| Formula | Case | Method | Remark | Result |
|---|---|---|---|---|
| Pca2_1 Hf0.5Zr0.5O2 (101) slab in vacuum (10 cation layers) | polarization along the c axis, alternating Hf/Zr layers, bare surfaces | one-shot HSE06 on r²SCAN+rVV10 orbitals and geometries | this method missed its lab check; the k-mesh can miss a band edge | ionization energy (IE) from the bulk VBM at the face with positive polarization charge 6.00 eV; ionization energy from the bulk VBM at the negative polar surface 8.76 eV |
| Pca2_1 HfO2 (100) slab in vacuum (6 cation layers) | c is the polar axis, 3 O exchanged for 2 N, 1× per 25 Å² on each surface | one-shot HSE06 on r²SCAN+rVV10 orbitals and geometries | this method missed its lab check; the k-mesh can miss a band edge | ionisation energy from the bulk band edge (mean of both faces) 8.61 eV |
| a free-standing (101) film of 5 cation layers cut from tetragonal (P42/nmc) ZrO2 | indexed on a 3.6 × 3.6 × 5.2 Å cell, with 1 H2O taken up on each face per 45 Å² cell | one-shot HSE06 on r²SCAN+rVV10 orbitals and geometries | not checked against measurements; sensitive to the arrangement of H; the k-mesh can miss a band edge | E_vac − E_VBM averaged over both surfaces 7.68 eV; electron affinity averaged over both surfaces 1.98 eV; calculated E_gap (counting any surface states) 5.70 eV |